Simulation summary

Compound & System & Theory & Remark & Energy relative to the wurtzite phase [meV per formula unit] \\
\hline
rock salt Al0.75Sc0.25N with Mg on 4.17% of the cation sites and O on 4.17% of the anion sites & stress-free, one quasi-random Al34Sc12Mg2N46O2 cell & DFT-LDA & the same calculation in r2SCAN+rVV10 missed its lab check & 44.1 \\